| formula | space group | case | functional | remark | result |
|---|---|---|---|---|---|
| TaSiAs | P4/nmm | - | r²SCAN | - | D(E) averaged from about 0.2 eV below to about 0.2 eV above E_F 0.235 states/eV per atom |
| SrLuAl4Ge4 | P2/m | +1.6% (001) biaxial strain | PBEsol | - | D(E) averaged from about 0.2 eV below to about 0.2 eV above E_F 0.234 states/eV per atom |
| Mn5FeSn2 | Amm2 | at 15 GPa | r²SCAN | doubtful | D(E) averaged from about 0.2 eV below to about 0.2 eV above E_F 0.677 states/eV per atom; near-E_F spin polarization 11.01 % |
| LaCuPS | P4/nmm | - | PBEsol | - | D(E) averaged from about 0.2 eV below to about 0.2 eV above E_F 0.223 states/eV per atom |
| Mg2HgZnO4 | P4/mmm | +1.5% (100) biaxial strain | PBEsol | - | D(E) averaged from about 0.2 eV below to about 0.2 eV above E_F 0.092 states/eV per atom; strain energy 1.642 meV atom⁻¹; direction-averaged in-plane stress σ_ip (positive for tension) 2.076 GPa |
| CoPtNi | P3m1 | - | LDA | - | D(E) averaged from about 0.2 eV below to about 0.2 eV above E_F 1.195 states/eV per atom; average Fermi velocity 3.223 10⁵ m/s; near-E_F spin polarization -68.52 %; maximum site-projected spin moment 1.773 Bohr magnetons |
| CSi5 | Imm2 | - | LDA | - | D(E) averaged from about 0.2 eV below to about 0.2 eV above E_F 0.067 states/eV per atom; Hill shear modulus 81.20 GPa; E_Hill 198.9 GPa |
| LuCu2Si2 | I4/mmm | - | PBE+SOC | - | D(E) averaged from about 0.2 eV below to about 0.2 eV above E_F 0.199 states/eV per atom |
| Pt2NiCd | C2/m | -0.5% biaxial strain in the (010) plane | LDA | - | D(E) averaged from about 0.2 eV below to about 0.2 eV above E_F 0.961 states/eV per atom; average Fermi velocity 3.360 10⁵ m/s; strain energy 0.766 meV atom⁻¹; direction-averaged in-plane stress σ_ip (positive for tension) -1.606 GPa |
| Ta3WN4 | Imm2 | -1% (010) biaxial strain | LAK | - | D(E) averaged from about 0.2 eV below to about 0.2 eV above E_F 0.270 states/eV per atom |
| PtCu3Sn4 | P2/m | -2% (010) biaxial strain | LDA | doubtful | D(E) averaged from about 0.2 eV below to about 0.2 eV above E_F 0.311 states/eV per atom; strain energy 7.152 meV atom⁻¹ |
| TaWMo2N4 | P3m1 | -0.5% uniaxial strain parallel to [0001] | PBEsol | - | D(E) averaged from about 0.2 eV below to about 0.2 eV above E_F 0.344 states/eV per atom; strain energy 0.657 meV atom⁻¹; uniaxial stress (tension positive) -3.490 GPa |
| LaAsP2 | C2/m | +3% biaxial strain in the (010) plane | PBE | - | D(E) averaged from about 0.2 eV below to about 0.2 eV above E_F 0.460 states/eV per atom; strain energy 15.66 meV atom⁻¹; direction-averaged in-plane stress σ_ip (positive for tension) 3.614 GPa |
| CoNi3Si4 | Pm | +1% uniaxial strain along [010] | PBEsol | - | D(E) averaged from about 0.2 eV below to about 0.2 eV above E_F 0.283 states/eV per atom |
| CrHfCN | R3m | - | PBE | not the ground state | D(E) averaged from about 0.2 eV below to about 0.2 eV above E_F 0.503 states/eV per atom; average Fermi velocity 3.203 10⁵ m/s; near-E_F spin polarization 52.52 %; maximum site-projected spin moment 2.134 Bohr magnetons |
| MgZnSSe | P4/mmm | - | PBE+D3(BJ) | doubtful | D(E) averaged from about 0.2 eV below to about 0.2 eV above E_F 0.085 states/eV per atom |
| In2AlBi3 | P3m1 | on the lattice of In2AlSb3 | PBEsol+D3(BJ) | - | D(E) averaged from about 0.2 eV below to about 0.2 eV above E_F 0.044 states/eV per atom |
| Sr2TiNbO6 | P4/mmm | - | TPSS | - | D(E) averaged from about 0.2 eV below to about 0.2 eV above E_F 0.200 states/eV per atom |
| B2 RuAl | Pm-3m | on the lattice of RuGa | SCAN | - | D(E) averaged from about 0.2 eV below to about 0.2 eV above E_F 0.758 states/eV per atom; average Fermi velocity 5.808 10⁵ m/s |
| ReRu3 | P63/mmc | - | r²SCAN | - | D(E) averaged from about 0.2 eV below to about 0.2 eV above E_F 0.617 states/eV per atom |
| ordered Ba0.5Sr0.5Bi3 | P4/mmm | -3% uniaxial strain parallel to [100] | PBE | - | D(E) averaged from about 0.2 eV below to about 0.2 eV above E_F 0.539 states/eV per atom; uniaxial stress (tension positive) -0.509 GPa |
| HfNbAlC | P-3m1 | - | PBE | - | D(E) averaged from about 0.2 eV below to about 0.2 eV above E_F 0.317 states/eV per atom |
| HfSi4C3Ge2 | R3m | - | LDA | - | D(E) averaged from about 0.2 eV below to about 0.2 eV above E_F 0.316 states/eV per atom |
| AuGaSSe | P-6m2 | on the lattice of InGaSSe | PBE+D3 | - | D(E) averaged from about 0.2 eV below to about 0.2 eV above E_F 0.363 states/eV per atom |
| CuSbS2 | R3m | - | AM05 | - | D(E) averaged from about 0.2 eV below to about 0.2 eV above E_F 0.555 states/eV per atom; average Fermi velocity 4.355 10⁵ m/s |
| KNi2Se2 | I4/mmm | +2% (001) biaxial strain | AM05 | - | D(E) averaged from about 0.2 eV below to about 0.2 eV above E_F 1.098 states/eV per atom; strain energy 3.136 meV atom⁻¹; direction-averaged in-plane stress σ_ip (positive for tension) 1.240 GPa |
| HfMoN2 | P-3m1 | - | r²SCAN | - | D(E) averaged from about 0.2 eV below to about 0.2 eV above E_F 0.310 states/eV per atom |
| Ti2AlN | P63/mmc | - | r²SCAN | - | D(E) averaged from about 0.2 eV below to about 0.2 eV above E_F 0.448 states/eV per atom |
| ordered Hf0.25Ti0.75N | P4/mmm | - | rSCAN | - | D(E) averaged from about 0.2 eV below to about 0.2 eV above E_F 0.393 states/eV per atom |
| ZrMoO4F2 | Pmmm | - | RPBE | - | D(E) averaged from about 0.2 eV below to about 0.2 eV above E_F 0.245 states/eV per atom |
| CuCo2AlO4 | C2/m | at 6 GPa | PBE | - | D(E) averaged from about 0.2 eV below to about 0.2 eV above E_F 0.322 states/eV per atom |
| BaZrTe6 | Amm2 | +3% (001) biaxial strain | PBE | - | D(E) averaged from about 0.2 eV below to about 0.2 eV above E_F 0.494 states/eV per atom |